First-principles data

As2 Au1 Ba1 In1 (space group P3m1, #156), under uniaxial strain of -3% in the [0001] direction
functional: DFT-PBEsol
mean transverse strain: 0.530 %